Relaxed structures from a DFT study of interstitial Ti in Ge4SeS3 (P-1)

They can include metastable forms and reference structures, such as a clean host or a free molecule. Learned potentials proposed many of the starting structures, and made any amorphous part.

A periodic cell (Ge32S24Se8Ti, charge +3, atomic moments summing to 0.8 μB), relaxed in r2SCAN+rVV10:
65
Lattice="2.3529 -11.3034 -0.0003 -11.5463 -0.0593 -0.0006 -3.515 2.8268 -10.6645" pbc="T T T"
Ge -11.666 1.157 -10.261
Ge -1.205 -7.367 -9.556
Ge -6.889 -7.462 -9.407
Ge -4.606 -4.545 -9.358
Ge -7.998 -1.817 -9.425
Ge -2.241 -1.679 -9.364
Ge -10.261 -4.708 -9.296
Ge -5.681 1.04 -9.331
S -9.264 -8.019 -9.157
S -3.553 -7.822 -9.124
S -12.729 -4.992 -9.137
S -6.977 -5.02 -9.07
S -10.374 -2.293 -9.083
S -4.636 -2.119 -9.076
S -8.054 0.607 -9.058
S -13.753 0.697 -9.136
Ti -10.297 -9.314 -7.352
S -4.074 -4.955 -7.027
S -10.832 0.512 -7.049
Se -6.431 -7.817 -6.94
Se -0.701 -7.678 -6.919
Se -7.51 -2.177 -6.923
Se -1.78 -2.035 -6.899
S -5.276 0.644 -6.868
S -9.779 -4.93 -6.829
Ge -3.937 -7.363 -6.727
Ge -7.348 -4.681 -6.672
Ge -1.723 -4.559 -6.709
Ge -10.799 -1.869 -6.709
Ge -5.013 -1.785 -6.689
Ge -8.497 0.99 -6.684
Ge -9.822 -7.042 -5.828
Ge -3.271 1.159 -5.815
Ge -1.936 -6.724 -4.061
Ge -8.732 -1.25 -4.092
Ge -4.217 -9.58 -3.992
Ge -11.036 -3.866 -4.001
Ge -5.337 -3.854 -4.005
Ge -7.625 -6.88 -3.911
Ge -3.018 -1.102 -3.929
Ge -9.834 -9.585 -3.846
Se -5.163 -6.403 -3.794
Se -12.07 -0.778 -3.754
S -7.471 -9.258 -3.655
S -1.771 -9.169 -3.732
Se -10.96 -6.417 -3.678
S -8.643 -3.619 -3.697
S -2.944 -3.475 -3.724
Se -6.277 -0.786 -3.734
S -2.273 -6.336 -1.682
S -9.256 -0.732 -1.659
S -4.548 -9.213 -1.613
S -7.94 -6.452 -1.56
S -5.745 -3.574 -1.612
S 0.013 -3.545 -1.627
S -3.386 -0.724 -1.573
S 1.264 -9.249 -1.444
Ge -6.93 -9.589 -1.284
Ge -4.638 -6.778 -1.277
Ge -8.122 -4.023 -1.35
Ge -2.381 -3.924 -1.344
Ge -11.643 -1.22 -1.259
Ge -5.773 -1.172 -1.252
Ge -1.118 -9.651 -1.133
Ge -10.21 -6.935 -0.813

A periodic cell (Ge32S24Se8Ti, charge +3, atomic moments summing to 0.8 μB), relaxed in r2SCAN+rVV10 with forces of up to 0.27 eV/Å left:
65
Lattice="2.3529 -11.3034 -0.0003 -11.5463 -0.0593 -0.0006 -3.515 2.8268 -10.6645" pbc="T T T"
Ge -11.499 1.265 -10.552
Ge -1.222 -7.334 -9.697
Ge -6.66 -7.414 -9.419
Ge -8.051 -1.813 -9.412
Ge -2.285 -1.76 -9.357
S -9.061 -7.727 -9.298
Ge -10.288 -4.668 -9.319
Ge -4.514 -4.583 -9.317
Ge -5.777 1.036 -9.332
S -3.5 -7.822 -9.085
S -12.713 -5.029 -9.117
S -6.868 -5.035 -9.064
S -10.42 -2.22 -9.086
S -4.644 -2.186 -9.055
S -8.196 0.606 -9.093
S -2.633 0.557 -8.796
Ti -12.393 1.847 -8.127
Se -0.429 -7.899 -7.078
S -4.017 -4.993 -6.973
Se -6.335 -7.835 -6.922
S -9.794 -4.953 -6.893
Se -7.537 -2.205 -6.904
Se -1.739 -2.165 -6.893
S -5.473 0.68 -6.898
S -10.971 0.61 -6.827
Ge -3.834 -7.398 -6.695
Ge -7.374 -4.717 -6.68
Ge -1.637 -4.687 -6.71
Ge -10.812 -1.846 -6.724
Ge -5.073 -1.76 -6.695
Ge -8.541 0.972 -6.724
Ge -3.205 0.972 -6.277
Ge -9.797 -7.138 -5.908
Ge -5.195 -3.922 -4.071
Ge -8.744 -1.248 -4.121
Ge -4.167 -9.547 -3.975
Ge -1.955 -6.751 -3.961
Ge -11.044 -3.867 -3.97
Ge -9.859 -9.563 -3.859
Ge -7.599 -6.814 -3.89
Ge -3.052 -1.137 -3.937
S -1.775 -9.159 -3.679
Se -10.958 -6.404 -3.689
Se -5.102 -6.44 -3.747
S -8.63 -3.606 -3.679
S -2.841 -3.537 -3.688
Se -12.098 -0.77 -3.686
Se -6.307 -0.784 -3.698
S -7.5 -9.202 -3.598
S -5.682 -3.608 -1.657
S -4.566 -9.203 -1.611
S -2.247 -6.352 -1.589
S 0.025 -3.522 -1.591
S -9.295 -0.678 -1.631
S 1.182 -9.169 -1.486
S -7.971 -6.384 -1.519
S -3.421 -0.693 -1.529
Ge -8.052 -3.966 -1.372
Ge -1.25 -9.56 -1.272
Ge -6.937 -9.512 -1.256
Ge -2.379 -3.941 -1.308
Ge -5.748 -1.259 -1.307
Ge -4.613 -6.784 -1.219
Ge -0.152 -1.149 -1.222
Ge -10.316 -6.815 -1.035

A periodic cell (Ge32S24Se8Ti, charge -2), relaxed in r2SCAN+rVV10 with forces of up to 0.14 eV/Å left:
65
Lattice="2.3529 -11.3034 -0.0003 -11.5463 -0.0593 -0.0006 -3.515 2.8268 -10.6645" pbc="T T T"
Ge -7.233 -7.578 -10.377
Ge -4.472 -4.094 -10.414
Ge -1.16 -7.324 -9.521
Ge -13.76 -1.732 -9.401
Ge -11.497 1.042 -9.355
Ge -5.795 1.072 -9.441
Ge -7.799 -2.139 -9.348
Ti -5.396 -6.197 -9.248
Ge -10.151 -4.812 -9.229
S -4.58 -2.04 -9.152
S -8.106 0.638 -9.163
S -9.342 -7.901 -9.096
S -3.552 -7.784 -9.1
S -12.753 -5.017 -9.127
S -10.237 -2.378 -9.084
S -7.36 -4.682 -8.954
S -13.862 0.642 -9.05
S -4.172 -5.076 -7.2
Se -6.41 -7.607 -7.139
S -10.892 0.602 -7.031
S -5.155 0.643 -7.01
Se -0.66 -7.773 -6.933
Se -1.71 -2.133 -6.932
Ge -8.526 1.126 -6.867
S -9.968 -5.061 -6.832
Ge -1.778 -4.7 -6.828
Se -7.538 -2.015 -6.795
Ge -9.686 -7.471 -6.685
Ge -10.708 -1.812 -6.744
Ge -5.014 -1.75 -6.694
Ge -2.826 1.036 -6.679
Ge -7.532 -4.626 -6.615
Ge -4.005 -7.334 -6.526
Ge -5.173 -4.004 -4.06
Ge -7.513 -6.872 -3.992
Ge -9.867 -9.537 -3.911
Ge -1.788 -6.78 -3.883
Se -4.929 -6.571 -3.886
Ge -10.955 -3.944 -3.912
Ge -8.75 -1.228 -3.889
Ge -3.069 -1.085 -3.905
Ge -4.102 -9.618 -3.817
S -7.483 -9.291 -3.695
S -2.809 -3.488 -3.706
Se -12.11 -0.755 -3.709
Se -10.841 -6.447 -3.565
S -8.581 -3.624 -3.573
Se -6.274 -0.801 -3.532
S -1.73 -9.165 -3.41
S -5.457 -3.996 -1.685
S -7.507 -6.592 -1.623
S -2.327 -6.197 -1.579
S 0.063 -3.486 -1.564
S -4.698 -9.175 -1.505
S 1.211 -9.132 -1.491
S -9.221 -0.766 -1.548
S -3.451 -0.676 -1.487
Ge -7.085 -9.653 -1.283
Ge -5.025 -6.434 -1.274
Ge -7.825 -4.218 -1.254
Ge -2.357 -3.773 -1.316
Ge -11.589 -1.149 -1.207
Ge -1.101 -9.652 -1.13
Ge -10.28 -6.705 -1.005
Ge -5.891 -1.316 -0.951

A periodic cell (Ge32S24Se8Ti, charge -2, atomic moments summing to 2.6 μB), relaxed in r2SCAN+rVV10 with forces of up to 0.12 eV/Å left:
65
Lattice="2.3529 -11.3034 -0.0003 -11.5463 -0.0593 -0.0006 -3.515 2.8268 -10.6645" pbc="T T T"
Ge -4.459 -4.084 -10.45
Ge -7.302 -7.5 -10.353
Ge -1.08 -7.373 -9.4
Ge -13.729 -1.802 -9.374
Ge -11.419 0.89 -9.385
Ge -5.686 1.007 -9.384
Ti -5.314 -6.215 -9.258
Ge -7.821 -2.083 -9.329
S -9.286 -8.007 -9.175
Ge -10.179 -4.808 -9.217
S -4.58 -2.05 -9.202
S -12.713 -5.047 -9.063
S -10.264 -2.387 -9.07
S -13.798 0.582 -9.064
S -8.023 0.615 -9.13
S -3.406 -7.874 -8.96
S -7.297 -4.702 -8.97
Se -6.35 -7.691 -7.109
S -4.105 -5.111 -7.136
S -10.852 0.538 -7.04
S -5.09 0.557 -6.986
Se -0.541 -7.846 -6.886
Se -1.736 -2.169 -6.892
S -9.902 -5.113 -6.835
Ge -1.756 -4.734 -6.754
Se -7.553 -2.042 -6.78
Ge -8.476 1.062 -6.826
Ge -9.569 -7.511 -6.708
Ge -7.477 -4.64 -6.651
Ge -10.699 -1.873 -6.709
Ge -4.985 -1.85 -6.732
Ge -2.74 0.942 -6.68
Ge -3.942 -7.383 -6.484
Ge -7.559 -6.834 -3.984
Ge -11.023 -3.897 -3.976
Ge -5.26 -3.888 -4.038
Ge -3.069 -1.052 -4.009
Ge -9.907 -9.497 -3.935
Ge -1.857 -6.73 -3.867
Se -5.005 -6.447 -3.853
Ge -8.824 -1.18 -3.909
Ge -4.134 -9.565 -3.808
S -7.508 -9.261 -3.705
S -2.887 -3.451 -3.711
Se -12.108 -0.72 -3.726
Se -10.906 -6.41 -3.603
S -8.658 -3.599 -3.605
Se -6.307 -0.759 -3.548
S -1.77 -9.134 -3.397
S -7.52 -6.583 -1.598
S -2.364 -6.154 -1.58
S -5.642 -3.782 -1.631
S 0.006 -3.475 -1.607
S -9.242 -0.761 -1.556
S -4.799 -9.087 -1.489
S 1.203 -9.082 -1.521
S -3.416 -0.687 -1.536
Ge -7.177 -9.632 -1.307
Ge -5.076 -6.414 -1.262
Ge -8.044 -4.243 -1.268
Ge -2.394 -3.74 -1.328
Ge -1.068 -9.64 -1.151
Ge -11.609 -1.134 -1.22
Ge -10.343 -6.599 -1.11
Ge -5.746 -1.225 -1.085

A periodic cell (Ge32S24Se8Ti, charge +3, atomic moments summing to 0.8 μB), relaxed in r2SCAN+rVV10 with forces of up to 0.11 eV/Å left:
65
Lattice="2.3529 -11.3034 -0.0003 -11.5463 -0.0593 -0.0006 -3.515 2.8268 -10.6645" pbc="T T T"
Ge -2.66 -1.864 -10.165
Ge -11.313 1.52 -10.223
Ge -6.688 -7.407 -9.363
Ge -1.122 -7.356 -9.357
Ge -7.949 -1.797 -9.446
Ge -10.25 -4.738 -9.339
Ge -4.459 -4.72 -9.301
Ge -5.783 1.083 -9.297
S -9.102 -7.729 -9.209
S -4.693 -2.3 -9.178
S -14.059 0.634 -9.188
S -12.66 -5.017 -9.078
Ti -11.999 -0.781 -9.053
S -8.151 0.616 -9.081
S -3.474 -7.801 -9.013
S -6.828 -5.042 -9.039
S -10.25 -2.35 -9.046
Se -1.685 -2.017 -7.053
S -11.066 0.493 -7.107
S -9.693 -5.131 -6.979
S -5.273 0.65 -6.982
Se -6.356 -7.862 -6.877
Se -0.566 -7.753 -6.929
S -3.928 -4.98 -6.947
Se -7.48 -2.192 -6.947
Ge -2.893 1.021 -6.77
Ge -9.57 -7.553 -6.742
Ge -7.33 -4.711 -6.681
Ge -1.532 -4.556 -6.717
Ge -4.973 -1.752 -6.73
Ge -8.674 0.877 -6.741
Ge -3.83 -7.401 -6.632
Ge -11.105 -1.547 -5.852
Ge -4.149 -9.481 -3.979
Ge -7.599 -6.844 -4.038
Ge -1.929 -6.704 -3.978
Ge -5.222 -3.905 -4.049
Ge -3.103 -1.083 -3.95
Ge -9.896 -9.535 -3.927
Ge -10.992 -3.909 -3.824
Ge -8.819 -1.177 -3.813
S -1.77 -9.112 -3.68
Se -10.916 -6.409 -3.712
Se -5.122 -6.409 -3.711
Se -6.336 -0.754 -3.701
S -7.508 -9.237 -3.619
S -2.878 -3.475 -3.64
Se -12.165 -0.731 -3.549
S -8.637 -3.551 -3.423
S -4.569 -9.186 -1.597
S -8.02 -6.422 -1.587
S -2.272 -6.328 -1.592
S -5.686 -3.558 -1.589
S 1.127 -9.09 -1.532
S -3.522 -0.633 -1.534
S -0.042 -3.521 -1.432
S -9.212 -0.657 -1.385
Ge -1.324 -9.46 -1.307
Ge -10.377 -6.804 -1.3
Ge -2.505 -3.942 -1.255
Ge -5.785 -1.175 -1.322
Ge -6.953 -9.433 -1.245
Ge -4.612 -6.784 -1.199
Ge -7.959 -4.092 -1.188
Ge 0.033 -1.126 -0.571

A periodic cell (Ge32S24Se8Ti, charge +4), relaxed in HSE06 with forces of up to 0.11 eV/Å left:
65
Lattice="2.3529 -11.3034 -0.0003 -11.5463 -0.0593 -0.0006 -3.515 2.8268 -10.6645" pbc="T T T"
Ge -1.461 -7.633 -10.229
Ge -10.126 -4.092 -10.25
Ge -6.79 -7.405 -9.407
Ge -7.866 -1.739 -9.353
Ge -11.454 0.907 -9.353
Ge -4.582 -4.55 -9.296
Ge -2.325 -1.7 -9.344
Ge -5.637 0.909 -9.303
S -3.486 -7.979 -9.204
S -12.794 -5.013 -9.184
S -10.278 -2.059 -9.229
Ti -10.873 -6.42 -9.066
S -6.945 -5.003 -9.073
S -13.852 0.637 -9.084
S -9.138 -7.969 -9.031
S -4.669 -2.148 -9.004
S -8.004 0.621 -9.046
S -9.901 -5.18 -7.168
Se -0.531 -7.61 -7.09
S -4.051 -5.005 -7.001
S -10.874 0.536 -7.011
S -5.115 0.673 -6.952
Se -6.291 -7.834 -6.942
Se -7.543 -2.198 -6.871
Se -1.753 -2.062 -6.921
Ge -3.774 -7.402 -6.755
Ge -7.506 -4.761 -6.751
Ge -10.753 -1.874 -6.762
Ge -1.691 -4.587 -6.744
Ge -8.509 0.939 -6.707
Ge -2.736 1.108 -6.738
Ge -5.01 -1.745 -6.625
Ge -9.952 -7.182 -5.877
Ge -8.757 -1.208 -4.062
Ge -4.041 -9.574 -4.04
Ge -5.316 -3.833 -3.974
Ge -3.109 -1.066 -3.97
Ge -1.931 -6.749 -3.916
Ge -11.074 -3.867 -3.894
Ge -9.809 -9.555 -3.786
Ge -7.625 -6.846 -3.8
Se -5.147 -6.42 -3.683
S -2.945 -3.467 -3.675
Se -6.283 -0.778 -3.719
Se -12.091 -0.749 -3.693
S -1.707 -9.135 -3.6
S -8.684 -3.594 -3.604
Se -10.984 -6.377 -3.534
S -7.461 -9.211 -3.37
S -4.525 -9.22 -1.565
S -5.743 -3.543 -1.606
S -9.183 -0.767 -1.582
S -3.449 -0.694 -1.598
S -2.38 -6.278 -1.514
S -0.061 -3.427 -1.498
S 1.133 -9.207 -1.402
S -8.029 -6.303 -1.388
Ge -4.613 -6.853 -1.331
Ge -2.539 -3.788 -1.3
Ge -11.51 -1.175 -1.339
Ge -6.784 -9.757 -1.168
Ge -1.337 -9.627 -1.235
Ge -8.124 -3.78 -1.25
Ge -5.789 -1.149 -1.21
Ge 1.227 -6.821 -0.616

A periodic cell (Ge32S24Se8Ti, charge +3, net moment 1 μB), relaxed in HSE06:
65
Lattice="2.3529 -11.3034 -0.0003 -11.5463 -0.0593 -0.0006 -3.515 2.8268 -10.6645" pbc="T T T"
Ge -1.5 -7.525 -10.159
Ge -10.117 -4.099 -10.236
Ge -6.781 -7.443 -9.431
Ge -7.865 -1.743 -9.36
Ge -4.614 -4.558 -9.294
Ge -2.317 -1.697 -9.338
Ge -11.428 0.921 -9.342
Ge -5.635 0.935 -9.306
S -3.534 -7.954 -9.189
S -12.876 -5.02 -9.204
S -10.275 -2.053 -9.231
S -6.973 -5.027 -9.08
S -13.839 0.632 -9.079
S -9.072 -8.004 -9.032
Ti -10.83 -6.421 -9.035
S -4.667 -2.143 -9.007
S -8.001 0.616 -9.043
Se -0.527 -7.665 -7.053
S -9.894 -5.146 -7.107
S -4.097 -5.002 -6.996
S -10.869 0.518 -6.996
S -5.116 0.678 -6.958
Se -6.304 -7.844 -6.943
Se -7.539 -2.199 -6.877
Se -1.745 -2.094 -6.924
Ge -1.721 -4.627 -6.789
Ge -10.744 -1.892 -6.762
Ge -3.806 -7.401 -6.744
Ge -7.504 -4.769 -6.748
Ge -8.51 0.935 -6.699
Ge -2.724 1.093 -6.727
Ge -5.013 -1.738 -6.632
Ge -9.939 -7.193 -5.879
Ge -4.035 -9.565 -4.042
Ge -5.315 -3.828 -3.965
Ge -8.77 -1.203 -4.036
Ge -3.095 -1.065 -3.968
Ge -1.917 -6.748 -3.947
Ge -11.064 -3.875 -3.916
Ge -9.806 -9.57 -3.797
Ge -7.632 -6.841 -3.796
Se -5.153 -6.411 -3.688
S -2.943 -3.467 -3.669
Se -12.087 -0.761 -3.711
Se -6.288 -0.771 -3.716
S -1.699 -9.137 -3.626
Se -10.98 -6.381 -3.56
S -8.678 -3.59 -3.603
S -7.459 -9.208 -3.405
S -4.512 -9.216 -1.588
S -5.742 -3.531 -1.599
S -9.192 -0.772 -1.591
S -3.447 -0.681 -1.595
S -2.364 -6.28 -1.536
S -0.053 -3.446 -1.529
S 1.133 -9.19 -1.416
S -8.023 -6.3 -1.38
Ge -4.603 -6.844 -1.333
Ge -2.504 -3.8 -1.302
Ge -11.546 -1.168 -1.315
Ge -6.782 -9.754 -1.187
Ge -1.329 -9.603 -1.249
Ge -8.123 -3.779 -1.239
Ge -5.783 -1.136 -1.206
Ge 1.226 -6.789 -0.575

A periodic cell (Ge32S24Se8Ti, charge +2), relaxed in HSE06:
65
Lattice="2.3529 -11.3034 -0.0003 -11.5463 -0.0593 -0.0006 -3.515 2.8268 -10.6645" pbc="T T T"
Ge -11.566 1.203 -10.617
Ge -1.214 -7.347 -9.667
Ge -6.707 -7.429 -9.408
Ge -8.081 -1.793 -9.417
Ge -2.334 -1.744 -9.36
Ge -10.291 -4.678 -9.312
Ge -4.527 -4.598 -9.325
Ge -5.788 1.029 -9.327
S -9.095 -7.665 -9.219
S -3.501 -7.832 -9.084
S -12.709 -5.042 -9.112
S -6.878 -5.037 -9.062
S -10.438 -2.234 -9.091
S -8.2 0.63 -9.098
S -4.675 -2.209 -9.034
S -2.705 0.552 -8.789
Ti -12.429 1.832 -8.28
Se -0.429 -7.946 -7.101
S -4.016 -5.011 -6.985
Se -6.341 -7.835 -6.91
S -9.803 -4.937 -6.889
Se -7.567 -2.202 -6.91
Se -1.758 -2.188 -6.911
S -11.012 0.632 -6.947
S -5.501 0.671 -6.901
Ge -3.845 -7.405 -6.696
Ge -7.387 -4.71 -6.693
Ge -1.643 -4.708 -6.721
Ge -10.838 -1.834 -6.741
Ge -5.111 -1.76 -6.672
Ge -8.573 0.975 -6.733
Ge -3.21 0.928 -6.338
Ge -9.801 -7.154 -5.973
Ge -5.22 -3.874 -3.986
Ge -8.727 -1.192 -4.043
Ge -9.81 -9.562 -3.891
Ge -4.124 -9.58 -3.943
Ge -7.587 -6.799 -3.88
Ge -1.945 -6.792 -3.936
Ge -11.028 -3.831 -3.939
Ge -2.994 -1.132 -3.924
Se -12.001 -0.774 -3.775
Se -10.943 -6.391 -3.71
Se -5.097 -6.407 -3.738
S -2.856 -3.544 -3.668
S -7.461 -9.19 -3.612
S -1.744 -9.187 -3.649
S -8.627 -3.561 -3.621
Se -6.28 -0.792 -3.613
S -4.561 -9.193 -1.589
S -2.243 -6.351 -1.587
S -5.696 -3.59 -1.579
S -0.006 -3.5 -1.582
S -3.173 -0.723 -1.575
S -9.342 -0.631 -1.638
S 1.241 -9.169 -1.518
S -7.956 -6.422 -1.522
Ge -1.161 -9.66 -1.277
Ge -6.933 -9.468 -1.258
Ge -8.032 -3.958 -1.33
Ge -2.394 -3.936 -1.31
Ge -0.252 -1.104 -1.292
Ge -4.603 -6.783 -1.228
Ge -10.298 -6.832 -1.111
Ge -5.71 -1.212 -1.128

A periodic cell (Ge32S24Se8Ti, charge +1, net moment 1 μB), relaxed in HSE06 with forces of up to 0.10 eV/Å left:
65
Lattice="2.3529 -11.3034 -0.0003 -11.5463 -0.0593 -0.0006 -3.515 2.8268 -10.6645" pbc="T T T"
Ge -1.193 -7.223 -9.47
Ge -11.3 0.744 -9.483
Ge -6.791 -7.369 -9.44
Ge -4.573 -4.583 -9.369
Ge -2.31 -1.918 -9.4
Ge -8.334 -1.711 -9.428
Ge -5.77 1.096 -9.392
Ge -10.155 -4.442 -9.327
S -9.18 -7.848 -9.195
S -13.797 0.492 -9.219
S -3.474 -7.778 -9.085
S -12.607 -4.951 -9.086
S -4.704 -2.184 -9.074
S -10.747 -1.636 -9.124
S -6.928 -4.978 -9.033
S -8.13 0.735 -9.049
Se -0.584 -7.766 -7.089
S -5.21 0.682 -7.062
S -9.74 -5.135 -7.044
S -3.958 -4.988 -7.023
Se -6.366 -7.754 -6.925
Ge -9.602 -7.472 -6.861
Se -7.688 -2.13 -6.947
Se -1.877 -2.065 -6.896
S -10.94 0.71 -6.932
Ge -2.876 1.034 -6.834
Ge -3.852 -7.361 -6.676
Ge -7.405 -4.651 -6.672
Ge -1.606 -4.591 -6.705
Ge -10.889 -1.735 -6.734
Ge -5.143 -1.746 -6.731
Ge -8.511 1.04 -6.66
Ge -9.679 -9.755 -4.766
Ge -11.044 -3.977 -4.014
Ge -5.263 -3.862 -3.995
Ge -7.721 -6.829 -3.93
Ge -1.945 -6.748 -3.938
Ge -8.864 -1.267 -3.942
Ge -3.013 -1.03 -3.911
Ge -4.266 -9.516 -3.824
Se -10.956 -6.499 -3.754
Se -5.183 -6.409 -3.781
S -7.627 -9.27 -3.659
S -8.657 -3.671 -3.723
S -2.889 -3.455 -3.656
Se -12.033 -0.718 -3.672
Se -6.353 -0.735 -3.736
S -1.886 -9.131 -3.604
Ti -8.513 -10.447 -1.702
S 1.038 -9.087 -1.61
S -8.054 -6.411 -1.571
S -2.315 -6.273 -1.593
S 0.006 -3.702 -1.565
S -5.771 -3.537 -1.632
S -3.48 -0.663 -1.569
S -9.163 -0.938 -1.545
S -4.535 -9.054 -1.398
Ge -8.151 -3.989 -1.382
Ge -1.305 -9.575 -1.259
Ge -4.673 -6.65 -1.284
Ge -2.434 -3.889 -1.317
Ge -5.857 -1.116 -1.276
Ge -10.443 -6.773 -1.234
Ge -11.294 -1.632 -0.709
Ge -6.588 -9.287 -0.254

A periodic cell (Ge32S24Se8Ti), relaxed in HSE06:
65
Lattice="2.3529 -11.3034 -0.0003 -11.5463 -0.0593 -0.0006 -3.515 2.8268 -10.6645" pbc="T T T"
Ge -10.305 -5.898 -9.735
Ge -12.54 -7.118 -9.456
Ge -6.98 -1.731 -9.393
Ge -2.344 -1.656 -9.447
Ge -6.086 0.707 -9.388
Ge -11.585 1.032 -9.39
Ge -6.368 -7.753 -9.294
Ge -4.093 -5.043 -9.276
S -10.425 -2.192 -9.206
S -3.827 -7.59 -9.107
S -1.615 -4.779 -9.122
Ti -8.737 -3.783 -9.097
S -13.995 0.703 -9.147
S -8.429 1.043 -9.101
S -9.103 -7.835 -9
S -6.819 -5.089 -8.96
S -4.652 -2.371 -8.98
S -5.311 0.599 -7.059
Se -0.659 -7.615 -6.995
S -9.605 -4.947 -7.026
Se -7.586 -2.214 -6.965
Se -1.856 -2.011 -6.97
S -11.124 0.664 -7.046
Ge -10.845 -1.761 -6.913
Ge -3.856 -7.447 -6.756
S -4.047 -5.02 -6.832
Ge -8.744 0.996 -6.759
Ge -2.942 1.131 -6.816
Se -6.447 -7.75 -6.735
Ge -9.625 -7.388 -6.698
Ge -1.687 -4.554 -6.748
Ge -5.017 -1.78 -6.669
Ge -7.243 -4.786 -6.628
Ge -4.004 -9.529 -4.176
Ge -1.893 -6.76 -4.075
Ge -9.908 -9.507 -3.975
Ge -11.063 -3.812 -3.973
Ge -8.855 -1.131 -3.969
Ge -3.09 -1.048 -4.002
Ge -5.368 -3.834 -3.885
S -1.653 -9.156 -3.769
Ge -7.674 -6.71 -3.847
Se -10.965 -6.336 -3.766
Se -12.131 -0.711 -3.753
Se -6.34 -0.748 -3.786
S -2.968 -3.473 -3.715
S -7.494 -9.132 -3.6
S -8.707 -3.493 -3.558
Se -5.199 -6.341 -3.456
S -4.418 -9.219 -1.757
S -2.27 -6.352 -1.663
S 1.167 -9.092 -1.646
S -0.066 -3.43 -1.613
S -9.238 -0.65 -1.582
S -3.473 -0.645 -1.643
Ge -6.71 -9.64 -1.48
S -8.125 -6.351 -1.533
S -5.769 -3.474 -1.547
Ge -1.214 -9.526 -1.373
Ge -2.408 -3.912 -1.444
Ge 1.043 -6.671 -1.261
Ge -5.85 -1.058 -1.276
Ge -8.136 -3.94 -1.189
Ge -0.175 -0.978 -1.212
Ge -4.505 -6.898 -1.111

A periodic cell (Ge32S24Se8Ti, charge -1, net moment 1 μB), relaxed in HSE06 with forces of up to 0.11 eV/Å left:
65
Lattice="2.3529 -11.3034 -0.0003 -11.5463 -0.0593 -0.0006 -3.515 2.8268 -10.6645" pbc="T T T"
Ge -7.285 -7.577 -10.411
Ge -4.446 -4.039 -10.427
Ge -1.156 -7.333 -9.484
Ge -2.233 -1.706 -9.373
Ge -5.775 1.04 -9.412
Ge -7.863 -2.052 -9.329
Ge -11.453 0.965 -9.342
S -9.275 -7.953 -9.185
Ti -5.399 -6.143 -9.198
Ge -10.205 -4.772 -9.24
S -4.609 -2.017 -9.206
S -12.748 -5.014 -9.109
S -10.282 -2.355 -9.079
S -13.829 0.61 -9.06
S -8.098 0.619 -9.138
S -3.489 -7.84 -9.005
S -7.303 -4.685 -8.96
Se -6.373 -7.651 -7.073
S -4.168 -5.08 -7.142
Se -0.571 -7.786 -6.965
S -10.89 0.59 -7.017
S -5.15 0.606 -7.036
S -9.926 -5.067 -6.87
Se -1.761 -2.131 -6.905
Ge -1.798 -4.695 -6.803
Se -7.56 -2.043 -6.806
Ge -8.515 1.096 -6.841
Ge -9.603 -7.45 -6.738
Ge -10.744 -1.822 -6.731
Ge -5.028 -1.792 -6.748
Ge -2.806 1.01 -6.723
Ge -7.498 -4.643 -6.643
Ge -3.979 -7.342 -6.46
Ge -7.498 -6.877 -3.999
Ge -5.183 -3.987 -4.014
Ge -9.891 -9.535 -3.897
Ge -1.801 -6.738 -3.856
Se -4.938 -6.545 -3.866
Ge -10.917 -3.953 -3.936
Ge -8.767 -1.255 -3.89
Ge -3.083 -1.084 -3.897
Ge -4.112 -9.57 -3.81
S -7.505 -9.296 -3.682
S -2.821 -3.472 -3.681
Se -12.135 -0.749 -3.671
Se -10.856 -6.45 -3.57
S -8.549 -3.643 -3.575
Se -6.304 -0.759 -3.56
S -1.746 -9.131 -3.409
S -7.491 -6.607 -1.63
S -2.334 -6.152 -1.561
S -5.465 -4.017 -1.648
S 0.075 -3.511 -1.596
S -9.221 -0.781 -1.56
S -4.765 -9.156 -1.516
S 1.186 -9.092 -1.494
S -3.497 -0.663 -1.479
Ge -7.115 -9.668 -1.309
Ge -5.063 -6.426 -1.276
Ge -7.844 -4.234 -1.262
Ge -2.333 -3.755 -1.327
Ge -1.073 -9.637 -1.187
Ge -11.561 -1.191 -1.204
Ge -10.277 -6.632 -1.042
Ge -5.901 -1.288 -1.049

A periodic cell (Ge32S24Se8Ti, charge -2, net moment 2 μB), relaxed in HSE06 with forces of up to 0.12 eV/Å left:
65
Lattice="2.3529 -11.3034 -0.0003 -11.5463 -0.0593 -0.0006 -3.515 2.8268 -10.6645" pbc="T T T"
Ge -7.275 -7.533 -10.438
Ge -4.486 -4.063 -10.444
Ge -1.126 -7.336 -9.431
Ge -2.248 -1.715 -9.372
Ge -5.765 1.064 -9.412
Ge -7.822 -2.12 -9.306
Ge -11.453 0.969 -9.347
S -9.285 -7.959 -9.189
Ti -5.393 -6.189 -9.246
Ge -10.141 -4.803 -9.225
S -4.62 -2.013 -9.206
S -12.734 -5.025 -9.083
S -10.256 -2.38 -9.076
S -13.831 0.604 -9.06
S -8.082 0.649 -9.132
S -3.444 -7.838 -8.986
S -7.362 -4.645 -8.932
Se -6.357 -7.641 -7.075
S -4.127 -5.075 -7.128
S -10.879 0.59 -7.025
S -5.128 0.612 -7.031
Se -0.539 -7.8 -6.928
Se -1.749 -2.138 -6.908
Ge -9.561 -7.467 -6.752
S -9.914 -5.083 -6.843
Ge -1.779 -4.712 -6.786
Se -7.556 -2.006 -6.776
Ge -5.018 -1.787 -6.762
Ge -8.499 1.116 -6.849
Ge -10.732 -1.822 -6.746
Ge -2.787 0.993 -6.716
Ge -7.487 -4.61 -6.628
Ge -3.947 -7.34 -6.483
Ge -7.504 -6.867 -4.009
Ge -5.197 -3.984 -4.02
Ge -9.908 -9.528 -3.902
Ge -1.813 -6.756 -3.876
Se -4.948 -6.539 -3.867
Ge -10.936 -3.95 -3.93
Ge -8.775 -1.251 -3.883
Ge -3.092 -1.088 -3.903
Ge -4.123 -9.563 -3.838
S -7.521 -9.291 -3.699
S -2.834 -3.473 -3.691
Se -12.143 -0.746 -3.677
Se -10.87 -6.444 -3.558
S -8.566 -3.639 -3.56
Se -6.313 -0.752 -3.551
S -1.764 -9.139 -3.398
S -4.795 -9.151 -1.552
S -7.502 -6.606 -1.637
S -2.344 -6.142 -1.591
S -5.478 -4.023 -1.648
S 0.054 -3.5 -1.594
S -9.238 -0.773 -1.558
S 1.195 -9.098 -1.514
S -3.493 -0.697 -1.501
Ge -7.14 -9.649 -1.321
Ge -5.078 -6.422 -1.287
Ge -2.362 -3.749 -1.328
Ge -1.074 -9.668 -1.158
Ge -7.855 -4.24 -1.25
Ge -11.579 -1.179 -1.201
Ge -10.306 -6.633 -1.04
Ge -5.917 -1.264 -1.048
